Calculated properties

With vdW-DF-cx, we obtain for a (1 0 0)-oriented V4Mo5 surface (I4/mmm, #139) (film 9.1 angstroms in thickness) a density of states N(E) averaged over approximately E_F ± 0.2 eV of 1.385 states/eV per atom. With DFT (r2SCAN), we obtain for a (0 1 0)-oriented HfCoSi surface (Pnma, #62) (film 5.7 angstroms in thickness) a density of states N(E) averaged over approximately E_F ± 0.2 eV of 0.574 states/eV per atom. Calculations on TiFeP (P-62m, #189) with optB86b-vdW+SOC yield a density of states N(E) averaged over approximately E_F ± 0.2 eV of 0.766 states/eV per atom. With DFT (r2SCAN), we obtain for a (0 0 1)-oriented HgCd2 surface (I4/mmm, #139) (film 4.3 angstroms in thickness) a density of states N(E) averaged over approximately E_F ± 0.2 eV of 0.385 states/eV per atom. Calculations on a slab model of the (10-10) surface of AuGa (with a thickness of about 10 Å) with DFT (r2SCAN) yield a density of states N(E) averaged over approximately E_F ± 0.2 eV of 0.418 states/eV per atom. Calculations on a (1 0 0)-oriented CaPt2GaSi surface (P4/nmm, #129) (film 8.3 angstroms in thickness) with HSE12s yield a density of states N(E) averaged over approximately E_F ± 0.2 eV of 0.402 states/eV per atom. Calculations on a (0001)-oriented Cu2Sn3 surface (P6_3/mmc, #194) (film 12.6 angstroms in thickness) with r2SCAN+rVV10 yield a density of states N(E) averaged over approximately E_F ± 0.2 eV of 0.473 states/eV per atom. Calculations on La5Au (P4/mmm, #123) with DFT (PBEsol) yield a density of states N(E) averaged over approximately E_F ± 0.2 eV of 1.349 states/eV per atom, a G_Hill of 19.02 GPa, a modulus of elasticity (Hill average) of 48.07 GPa, a stiffness matrix element C11 of 64.55 GPa, a stiffness matrix element C12 of 17.85 GPa and a stiffness matrix element C13 of 25.15 GPa. Calculations on the (001) surface of V3W (Cmcm) (8.5 Å film) with DFT-LDA (remark: doubtful) yield a density of states N(E) averaged over approximately E_F ± 0.2 eV of 1.351 states/eV per atom. With hybrid DFT (HSE06), we obtain for a (1 1 0)-oriented Ca2AgIn surface (Pmma, #51) (film 9.1 angstroms in thickness) a density of states N(E) averaged over approximately E_F ± 0.2 eV of 0.599 states/eV per atom. With r2SCAN+SOC, we obtain for L12 USn3 (remark: not the ground state) a density of states N(E) averaged over approximately E_F ± 0.2 eV of 0.942 states/eV per atom and a maximum absolute site-resolved orbital moment m_orb of 1.274 μ_B. With hybrid DFT (HSE06), we obtain for a (10-10)-oriented Mg4NiAu2 surface (R-3m, #166) (film 3.9 angstroms in thickness) a density of states N(E) averaged over approximately E_F ± 0.2 eV of 0.341 states/eV per atom. Calculations on a (11-20)-oriented CaHg2 surface (P6/mmm, #191) (film 7.3 angstroms in thickness) with r2SCAN+D3(BJ)-ATM+SOC (remark: doubtful) yield a density of states N(E) averaged over approximately E_F ± 0.2 eV of 0.788 states/eV per atom. Calculations on a (1 0 1)-oriented tetragonal U3Si surface (film 7.3 angstroms in thickness) with DFT-LDA yield a density of states N(E) averaged over approximately E_F ± 0.2 eV of 3.044 states/eV per atom. With DFT (r2SCAN), we obtain for a slab model of the (100) surface of MgRh2Zn2 (thickness: approx. 14 Å, indexing: ordered cell) a density of states N(E) averaged over approximately E_F ± 0.2 eV of 0.410 states/eV per atom. With HISS, we obtain for a (10-11) film of Cr8Ru5 (about 8 Å thick) a density of states N(E) averaged over approximately E_F ± 0.2 eV of 0.661 states/eV per atom. With r2SCAN+SOC, we obtain for a (10-11)-oriented Sn4SbP2 surface (R-3m, #166) (film 10.5 angstroms in thickness) a density of states N(E) averaged over approximately E_F ± 0.2 eV of 0.371 states/eV per atom. With r2SCAN+rVV10, we obtain for a (1 1 0)-oriented LiMgPtSb surface (F-43m, #216) (film 9.1 angstroms in thickness) a density of states N(E) averaged over approximately E_F ± 0.2 eV of 0.126 states/eV per atom. With DFT (r2SCAN), we obtain for the (10-10) surface of MgYSc2Zn4 (R-3m) (6.8 Å film) a density of states N(E) averaged over approximately E_F ± 0.2 eV of 0.784 states/eV per atom. With HLE17, we obtain for CuSnSb2 (I-42d) a density of states N(E) averaged over approximately E_F ± 0.2 eV of 0.574 states/eV per atom. With HISS, we obtain for a (1 0 0)-oriented AgSnBi surface (I4mm, #107) (film 8.4 angstroms in thickness) (remark: doubtful) a density of states N(E) averaged over approximately E_F ± 0.2 eV of 0.375 states/eV per atom. Calculations on an ultrathin sheet of MnSeTe (P3m1, #156) (2 monolayers) with SCAN+rVV10 yield a density of states N(E) averaged over approximately E_F ± 0.2 eV of 0.399 states/eV per atom, a spin polarization near E_F of 80.64 % and a largest single-site spin moment (m_max) of 3.626 μ_B. Calculations on In2GaTe2Se (Imm2) with hybrid DFT (HSE06) yield a density of states N(E) averaged over approximately E_F ± 0.2 eV of 0.358 states/eV per atom. With DFT (r2SCAN), we obtain for a (1 1 0)-oriented Ti2WCu surface (P4/mmm, #123) (film 6.7 angstroms in thickness) a density of states N(E) averaged over approximately E_F ± 0.2 eV of 0.996 states/eV per atom. With r2SCAN+D3(BJ), we obtain for an ultrathin sheet of NpSe3 (P2_1/m, #11) (1L) a density of states N(E) averaged over approximately E_F ± 0.2 eV of 0.419 states/eV per atom, a spin polarization near E_F of 100 % and a largest single-site spin moment (m_max) of 3.073 μ_B. Calculations on a (1 0 0)-oriented PtAuCuIn surface (I-4m2, #119) (film 6.0 angstroms in thickness) with r2SCAN+SOC (remark: doubtful) yield a density of states N(E) averaged over approximately E_F ± 0.2 eV of 0.438 states/eV per atom. With hybrid DFT (HSE06), we obtain for the (111) surface of Y6Al2C (Fm-3m) (22.1 Å film) a density of states N(E) averaged over approximately E_F ± 0.2 eV of 0.555 states/eV per atom. With DFT-LDA, we obtain for a (1 1 0)-oriented TaNiAl2 surface (P4/mmm, #123) (film 4.0 angstroms in thickness) a density of states N(E) averaged over approximately E_F ± 0.2 eV of 0.532 states/eV per atom. Calculations on an ultrathin sheet of TaTe2 (P-6m2, #187) (4 monolayers) with DFT (r2SCAN) yield a density of states N(E) averaged over approximately E_F ± 0.2 eV of 0.845 states/eV per atom. Calculations on a (101) film of Mn2Co4Ga2C (about 8 Å thick (on the ordered crystal's own axes), with Rh for the outermost Co) with DFT (PBEsol) yield a density of states N(E) averaged over approximately E_F ± 0.2 eV of 0.646 states/eV per atom, a spin polarization near E_F of 17.53 % and a largest single-site spin moment (m_max) of 2.894 μ_B. Calculations on a (10-10)-oriented FeAl6Si2 surface (P-62m, #189) (film 5.8 angstroms in thickness) with DFT (r2SCAN) yield a density of states N(E) averaged over approximately E_F ± 0.2 eV of 0.294 states/eV per atom, a spin polarization near E_F of 14.03 % and a largest single-site spin moment (m_max) of 1.698 μ_B. With hybrid DFT (HSE06), we obtain for a slab model of the (100) surface of NbPt6Ni2 (thickness: approx. 11 Å, indexing: ordered cell) a density of states N(E) averaged over approximately E_F ± 0.2 eV of 0.516 states/eV per atom.